Relaxed structures from a DFT study of B on Al's site at the Al core of the perfect 60° dislocation in AlAs (F-43m)

They can include metastable forms and reference structures, such as a clean host or a free molecule. Learned potentials proposed many of the starting structures, and made any amorphous part.

The defect in the dipole's cell (Al287As288B, charge -1, net moment 1 μB), relaxed in r2SCAN:
576
Lattice="18.933 -19.7561 -0.9002 22.6942 19.7561 0.4501 0 0 16.0645" pbc="T T T"
Al 27.137 0.492 -0.256
As 24.882 -0.416 -0.241
As 23.042 -3.695 -0.017
Al 18.337 -2.874 -0.028
Al 25.354 -2.848 -0.011
As 20.892 -6.987 0.146
Al 23.203 -6.159 0.118
As 16.095 -3.749 0.068
As 30.375 -3.42 0.135
As 20.656 -16.874 0.212
Al 23.031 -16.037 0.207
As 23.202 -13.566 0.23
Al 25.562 -12.768 0.24
As 25.623 -10.273 0.212
Al 20.942 -9.451 0.212
Al 27.966 -9.43 0.246
As 27.98 -6.907 0.174
Al 16.267 -6.194 0.219
Al 30.318 -5.976 0.232
Al 16.112 -16.062 0.271
As 16.281 -13.604 0.331
Al 18.585 -12.752 0.265
As 18.636 -10.291 0.265
Al 14.061 -9.501 0.391
As 14.009 -7.07 0.397
Al 11.626 -3.012 0.426
Al 32.907 -2.75 0.425
As 11.119 -0.632 0.354
As 11.774 -10.324 0.519
Al 9.463 -6.38 0.628
As 40.464 -0.437 0.612
Al 35.923 0.416 0.645
As 7.142 -7.064 0.738
As 33.538 -0.364 0.698
As 9.452 -3.995 0.756
As 36.503 2.837 0.787
Al 5.164 -2.843 0.89
Al 34.466 7.015 0.909
Al 32.156 3.907 0.972
As 32.146 6.315 1.018
As 5.74 -0.427 1.083
Al 8.182 0.339 1.083
Al 1.207 0.446 1.055
As 8.851 2.758 1.132
Al 29.845 10.278 1.119
As 29.949 2.935 1.209
Al 11.358 3.464 1.246
As 11.331 6.013 1.227
Al 27.589 7.075 1.208
As 13.675 9.457 1.237
As 27.544 9.5 1.217
As 25.331 6.185 1.313
Al 13.664 6.936 1.295
As 20.684 9.448 1.332
Al 16.023 10.278 1.306
Al 22.992 10.29 1.307
As 23.048 12.75 1.333
As 16.091 12.764 1.305
Al 18.45 13.57 1.348
Al 25.354 13.609 1.294
As 16.253 2.843 1.425
Al 25.477 3.737 1.379
As 18.414 6.153 1.369
Al 20.725 6.984 1.364
As 18.653 16.033 1.406
As 25.535 16.064 1.373
Al 21.026 16.884 1.415
As 14.419 -0.526 1.524
As 23.228 2.86 1.469
Al 18.565 3.685 1.457
Al 16.665 0.391 1.628
As 21.376 -0.435 1.716
Al 23.645 0.422 1.709
As 28.571 -0.177 1.75
B 30.246 0.991 1.834
As 19.528 -3.712 2.001
As 26.679 -3.575 2.031
Al 21.81 -2.873 1.961
As 24.43 -6.946 2.139
Al 19.709 -6.168 2.146
Al 14.92 -2.915 2.056
Al 29.035 -2.644 2.073
Al 19.538 -16.036 2.226
Al 22.052 -12.734 2.238
As 22.117 -10.261 2.221
Al 24.448 -9.432 2.21
As 17.427 -7.015 2.226
Al 26.761 -6.077 2.156
As 17.206 -16.906 2.264
As 19.723 -13.573 2.265
As 29.126 -10.319 2.268
Al 17.486 -9.467 2.277
As 31.486 -6.885 2.266
Al 15.17 -12.758 2.35
As 15.2 -10.315 2.383
Al 12.865 -6.269 2.422
Al 33.867 -6.127 2.406
As 12.742 -3.85 2.415
Al 10.63 -9.542 2.548
As 34.025 -3.652 2.452
Al 36.456 -2.868 2.516
Al 32.246 0.731 2.542
As 10.606 -7.137 2.611
As 37.001 -0.444 2.638
Al 39.375 0.419 2.627
Al 6.054 -6.217 2.768
Al 8.448 -3.106 2.802
Al 35.459 3.747 2.805
As 6.135 -3.782 2.875
As 33.176 3 2.94
As 35.571 6.183 2.894
As 9.014 -0.732 3.107
As 2.289 -0.409 3.057
Al 4.67 0.442 3.088
As 5.237 2.874 3.112
Al 7.673 3.63 3.136
Al 31.022 7.097 3.05
As 30.997 9.509 3.105
Al 28.798 3.885 3.154
As 7.786 6.124 3.153
As 28.735 6.305 3.197
Al 10.161 6.908 3.217
Al 12.511 10.341 3.226
Al 26.416 10.315 3.239
As 12.665 2.732 3.285
As 14.886 6.131 3.324
Al 24.18 7.008 3.324
As 17.196 9.446 3.322
As 24.129 9.46 3.308
Al 19.527 10.271 3.34
As 26.443 12.754 3.286
Al 13.134 0.266 3.433
As 26.615 2.912 3.392
Al 14.993 3.643 3.395
As 21.894 6.161 3.376
Al 17.218 6.968 3.365
As 19.595 12.737 3.353
Al 21.925 13.58 3.35
As 22.13 16.039 3.413
Al 24.467 16.916 3.395
As 19.775 2.86 3.487
Al 22.058 3.703 3.461
As 17.893 -0.439 3.68
As 24.881 -0.41 3.737
Al 20.166 0.413 3.685
Al 27.134 0.507 3.652
As 23.044 -3.693 3.995
Al 18.337 -2.872 3.987
Al 25.355 -2.841 3.994
Al 23.204 -6.157 4.131
As 16.096 -3.746 4.084
As 20.656 -16.874 4.226
Al 23.03 -16.037 4.222
As 23.202 -13.566 4.245
As 25.623 -10.273 4.226
Al 20.942 -9.45 4.226
As 20.893 -6.986 4.16
As 27.979 -6.905 4.186
Al 16.27 -6.191 4.234
Al 30.316 -5.975 4.243
As 30.366 -3.417 4.151
Al 16.105 -16.062 4.278
As 16.279 -13.603 4.343
Al 18.583 -12.751 4.278
Al 25.562 -12.768 4.254
As 18.635 -10.29 4.279
Al 27.966 -9.429 4.257
Al 14.068 -9.493 4.406
As 14.012 -7.064 4.413
Al 11.627 -3.012 4.442
Al 32.882 -2.719 4.44
As 11.12 -0.631 4.37
As 11.782 -10.31 4.535
Al 9.464 -6.379 4.644
As 40.464 -0.438 4.621
As 33.393 -0.285 4.555
Al 35.842 0.437 4.604
As 7.143 -7.062 4.754
As 9.453 -3.994 4.772
As 36.491 2.843 4.791
Al 5.165 -2.843 4.906
Al 34.48 7.032 4.922
Al 32.17 3.935 4.968
As 32.165 6.34 5.035
As 5.741 -0.427 5.099
Al 8.183 0.339 5.099
Al 1.207 0.445 5.069
As 8.852 2.759 5.148
Al 29.846 10.281 5.134
As 29.898 3.165 5.17
As 11.331 6.013 5.243
Al 27.584 7.083 5.216
As 27.543 9.507 5.234
Al 11.358 3.464 5.262
As 25.33 6.189 5.33
Al 13.664 6.937 5.311
As 20.685 9.447 5.348
As 13.675 9.458 5.253
Al 16.023 10.279 5.322
Al 22.993 10.29 5.323
As 23.05 12.749 5.349
As 16.092 12.765 5.318
Al 25.355 13.609 5.31
As 16.254 2.844 5.441
Al 25.47 3.741 5.392
As 18.415 6.153 5.385
Al 20.726 6.984 5.38
Al 18.451 13.57 5.363
As 18.653 16.033 5.418
As 25.537 16.064 5.389
Al 21.027 16.882 5.429
As 14.42 -0.525 5.541
As 23.224 2.862 5.484
Al 18.565 3.686 5.472
Al 16.665 0.391 5.644
As 21.382 -0.433 5.726
As 28.262 -0.368 5.74
Al 23.654 0.425 5.705
As 19.529 -3.71 6.016
As 26.63 -3.649 6.048
Al 21.811 -2.873 5.974
Al 30.238 0.936 5.993
Al 14.921 -2.914 6.072
Al 28.977 -2.752 6.091
Al 19.533 -16.039 6.238
As 22.107 -10.272 6.236
Al 24.438 -9.451 6.226
As 17.429 -7.012 6.241
As 24.408 -6.973 6.154
Al 19.711 -6.166 6.161
Al 26.736 -6.127 6.175
As 17.199 -16.906 6.273
As 19.718 -13.577 6.278
Al 22.047 -12.741 6.253
As 29.125 -10.318 6.282
Al 17.491 -9.463 6.292
As 31.486 -6.882 6.279
Al 15.184 -12.748 6.367
As 15.206 -10.307 6.4
Al 12.866 -6.267 6.438
Al 33.867 -6.12 6.413
As 12.743 -3.848 6.432
As 34.029 -3.636 6.448
Al 36.46 -2.86 6.524
Al 10.633 -9.538 6.564
As 10.607 -7.134 6.628
As 36.962 -0.428 6.601
Al 39.355 0.421 6.619
Al 32.627 0.679 6.727
Al 6.055 -6.216 6.785
Al 8.449 -3.106 6.818
Al 35.498 3.772 6.823
As 6.135 -3.781 6.891
As 35.586 6.203 6.911
As 33.211 3.05 6.951
As 9.015 -0.732 7.123
As 2.291 -0.41 7.07
Al 4.671 0.442 7.103
As 5.237 2.874 7.127
Al 31.028 7.105 7.065
As 30.999 9.515 7.123
Al 7.672 3.63 7.152
Al 28.772 3.937 7.185
As 7.786 6.125 7.168
As 28.728 6.343 7.224
Al 10.161 6.909 7.231
Al 12.511 10.342 7.241
As 12.665 2.732 7.302
As 14.887 6.13 7.34
Al 24.18 7.009 7.342
As 17.197 9.446 7.337
As 24.129 9.461 7.326
Al 26.415 10.318 7.258
As 26.444 12.756 7.304
Al 13.135 0.266 7.45
As 26.61 2.911 7.409
Al 14.994 3.643 7.412
As 21.895 6.16 7.393
Al 17.219 6.967 7.381
Al 19.528 10.27 7.356
As 19.596 12.737 7.368
Al 21.926 13.58 7.366
As 22.131 16.039 7.428
Al 24.468 16.914 7.411
As 19.774 2.859 7.504
Al 22.056 3.702 7.479
As 17.895 -0.439 7.695
Al 20.169 0.412 7.698
Al 27.06 0.495 7.704
As 24.831 -0.429 7.767
As 23.031 -3.704 8.013
Al 18.338 -2.873 8.002
Al 25.342 -2.862 8.014
Al 23.197 -6.167 8.149
As 16.096 -3.746 8.099
As 20.653 -16.874 8.238
Al 23.028 -16.039 8.236
As 25.621 -10.278 8.243
Al 20.941 -9.454 8.243
As 20.888 -6.991 8.177
As 27.977 -6.918 8.204
Al 16.27 -6.19 8.25
As 30.362 -3.424 8.171
Al 16.122 -16.058 8.298
As 23.2 -13.568 8.26
Al 18.588 -12.751 8.295
Al 25.561 -12.772 8.27
As 18.635 -10.291 8.296
Al 27.965 -9.438 8.275
Al 30.315 -5.987 8.262
As 16.285 -13.601 8.361
Al 14.07 -9.492 8.423
As 14.013 -7.063 8.429
As 11.121 -0.631 8.388
Al 11.627 -3.011 8.459
Al 32.906 -2.761 8.461
As 11.783 -10.308 8.552
As 40.454 -0.433 8.619
Al 9.464 -6.378 8.661
As 33.575 -0.367 8.698
Al 35.96 0.427 8.656
As 7.143 -7.061 8.772
As 9.453 -3.994 8.789
As 36.512 2.849 8.813
Al 5.165 -2.843 8.923
Al 34.485 7.034 8.94
Al 32.182 3.937 8.992
As 5.739 -0.427 9.116
Al 8.181 0.339 9.116
Al 1.201 0.446 9.075
As 32.168 6.34 9.05
As 8.851 2.758 9.164
As 29.912 3.142 9.162
Al 27.578 7.094 9.248
Al 29.847 10.281 9.153
Al 11.358 3.464 9.278
As 11.331 6.013 9.258
As 25.328 6.187 9.349
Al 13.664 6.936 9.326
As 13.675 9.458 9.267
As 27.541 9.515 9.257
Al 16.023 10.281 9.334
Al 22.994 10.29 9.341
As 16.09 12.769 9.327
Al 25.357 13.606 9.33
Al 25.466 3.739 9.414
As 18.416 6.152 9.402
Al 20.727 6.983 9.398
As 20.686 9.447 9.365
As 23.049 12.749 9.367
Al 18.45 13.573 9.375
As 18.654 16.038 9.427
As 25.536 16.062 9.407
Al 21.028 16.886 9.442
As 16.255 2.843 9.458
As 23.221 2.859 9.503
Al 18.567 3.685 9.491
As 14.422 -0.525 9.558
As 21.367 -0.439 9.749
Al 16.669 0.391 9.661
Al 23.632 0.421 9.738
As 28.265 -0.367 9.762
As 19.524 -3.713 10.034
Al 21.806 -2.877 9.993
Al 30.259 0.917 10.015
As 26.628 -3.653 10.066
Al 14.921 -2.915 10.089
Al 28.974 -2.759 10.114
Al 24.438 -9.454 10.242
As 24.406 -6.976 10.172
Al 19.708 -6.169 10.178
Al 26.735 -6.133 10.192
As 17.211 -16.904 10.294
Al 19.541 -16.037 10.257
As 19.721 -13.576 10.297
Al 22.049 -12.742 10.27
As 22.108 -10.273 10.253
As 29.125 -10.323 10.3
Al 17.491 -9.464 10.31
As 17.427 -7.013 10.258
As 31.485 -6.889 10.298
Al 15.186 -12.748 10.384
As 15.205 -10.307 10.417
Al 33.869 -6.139 10.434
As 12.743 -3.849 10.448
Al 12.866 -6.268 10.455
As 34.04 -3.662 10.474
Al 36.473 -2.869 10.544
Al 10.632 -9.54 10.582
As 10.607 -7.136 10.644
As 37.034 -0.446 10.649
Al 39.398 0.419 10.648
Al 6.054 -6.217 10.803
Al 8.448 -3.106 10.835
Al 32.66 0.681 10.759
Al 35.509 3.772 10.845
As 6.134 -3.782 10.908
As 35.588 6.202 10.928
As 33.219 3.054 10.973
As 9.013 -0.732 11.14
As 2.281 -0.406 11.083
Al 4.665 0.442 11.118
As 5.234 2.873 11.143
Al 31.032 7.099 11.084
As 30.999 9.51 11.139
Al 7.67 3.629 11.168
Al 28.781 3.911 11.204
As 7.785 6.122 11.185
As 28.736 6.321 11.237
Al 10.16 6.905 11.248
As 12.664 2.732 11.318
As 24.129 9.46 11.344
Al 12.51 10.336 11.258
Al 26.417 10.31 11.286
As 26.444 12.751 11.326
As 26.612 2.903 11.424
Al 14.993 3.643 11.428
As 14.886 6.131 11.355
As 21.896 6.159 11.412
Al 17.218 6.969 11.396
Al 24.181 7.007 11.363
As 17.195 9.447 11.351
Al 19.526 10.273 11.371
As 19.594 12.741 11.383
Al 21.924 13.583 11.381
As 22.128 16.043 11.443
Al 24.466 16.917 11.426
Al 13.134 0.265 11.465
As 19.776 2.859 11.523
Al 22.059 3.701 11.502
As 17.896 -0.439 11.717
Al 20.17 0.412 11.725
Al 27.063 0.489 11.738
As 24.832 -0.433 11.787
As 23.031 -3.705 12.03
Al 18.338 -2.873 12.021
Al 25.342 -2.865 12.035
As 16.096 -3.747 12.117
As 20.887 -6.991 12.194
As 27.977 -6.919 12.221
Al 23.196 -6.169 12.166
As 30.366 -3.425 12.187
As 20.656 -16.874 12.259
Al 16.125 -16.059 12.317
Al 23.03 -16.038 12.255
As 23.201 -13.568 12.278
Al 18.588 -12.752 12.313
Al 25.562 -12.772 12.287
As 18.634 -10.292 12.313
As 25.621 -10.279 12.26
Al 20.94 -9.455 12.26
Al 27.965 -9.438 12.292
Al 16.269 -6.192 12.267
Al 30.316 -5.987 12.279
As 16.285 -13.601 12.379
Al 14.068 -9.495 12.44
As 14.012 -7.065 12.446
As 11.12 -0.632 12.403
Al 11.626 -3.013 12.475
Al 32.917 -2.766 12.477
As 11.781 -10.313 12.568
Al 9.463 -6.381 12.678
As 33.611 -0.381 12.71
As 40.467 -0.435 12.656
Al 35.983 0.421 12.674
As 7.142 -7.065 12.788
As 9.453 -3.996 12.805
As 36.516 2.846 12.833
Al 5.163 -2.842 12.939
Al 32.177 3.923 13.019
Al 34.482 7.028 12.958
As 5.736 -0.425 13.131
Al 8.178 0.339 13.131
Al 1.208 0.446 13.101
As 32.166 6.329 13.069
As 8.85 2.758 13.18
As 29.915 3.107 13.182
Al 29.845 10.277 13.169
Al 11.357 3.463 13.295
As 11.33 6.012 13.276
Al 13.663 6.935 13.343
Al 27.597 7.054 13.28
As 13.674 9.456 13.285
As 27.548 9.484 13.278
As 16.092 12.761 13.35
Al 25.353 13.611 13.344
Al 25.48 3.736 13.438
As 18.414 6.153 13.417
As 25.333 6.182 13.367
Al 20.724 6.985 13.413
As 20.683 9.449 13.38
Al 16.023 10.276 13.353
Al 22.991 10.292 13.357
As 23.047 12.752 13.381
Al 18.451 13.569 13.395
As 25.534 16.066 13.422
As 16.253 2.843 13.474
As 23.232 2.859 13.523
Al 18.565 3.686 13.507
As 18.657 16.034 13.451
Al 21.03 16.885 13.461
As 14.419 -0.527 13.573
Al 16.664 0.39 13.678
As 21.386 -0.434 13.773
As 28.268 -0.373 13.789
Al 23.659 0.424 13.772
Al 21.811 -2.875 14.013
Al 30.286 0.873 14.017
As 19.528 -3.711 14.051
As 26.63 -3.653 14.083
Al 14.919 -2.916 14.105
Al 28.978 -2.758 14.132
As 24.407 -6.975 14.188
Al 19.71 -6.167 14.196
Al 26.735 -6.13 14.207
As 17.207 -16.906 14.316
Al 19.538 -16.038 14.276
As 19.72 -13.577 14.314
Al 22.049 -12.742 14.287
As 22.108 -10.272 14.27
As 29.125 -10.319 14.319
Al 17.49 -9.465 14.327
Al 24.438 -9.452 14.259
As 17.428 -7.014 14.275
As 31.486 -6.886 14.316
Al 15.181 -12.751 14.402
As 15.204 -10.31 14.433
Al 12.864 -6.271 14.471
Al 33.87 -6.137 14.453
As 12.742 -3.851 14.464
As 34.041 -3.662 14.496
Al 10.629 -9.545 14.598
Al 36.469 -2.868 14.563
As 10.605 -7.14 14.66
As 37.013 -0.443 14.691
Al 39.384 0.418 14.676
Al 6.053 -6.217 14.817
Al 32.664 0.651 14.761
As 6.134 -3.782 14.923
Al 8.447 -3.107 14.85
Al 35.497 3.764 14.863
As 35.584 6.195 14.946
As 33.212 3.033 14.994
As 2.287 -0.407 15.106
Al 4.669 0.443 15.137
Al 31.023 7.092 15.099
As 9.013 -0.732 15.154
As 5.236 2.874 15.161
Al 7.672 3.63 15.185
As 7.785 6.124 15.202
As 30.995 9.504 15.155
As 12.664 2.731 15.334
Al 28.831 3.828 15.281
As 28.751 6.258 15.273
Al 10.16 6.908 15.266
Al 12.511 10.339 15.275
Al 26.416 10.314 15.29
As 26.443 12.754 15.336
As 26.625 2.895 15.445
Al 14.993 3.643 15.444
As 14.885 6.13 15.372
As 21.894 6.16 15.425
Al 17.218 6.968 15.413
Al 24.18 7.008 15.376
As 17.195 9.446 15.37
As 24.128 9.46 15.357
Al 19.526 10.271 15.388
As 19.594 12.739 15.402
Al 21.923 13.582 15.399
Al 24.466 16.917 15.444
Al 13.133 0.265 15.481
As 19.775 2.859 15.536
Al 22.059 3.702 15.514
As 22.128 16.042 15.462
As 17.893 -0.44 15.73
Al 20.166 0.412 15.737
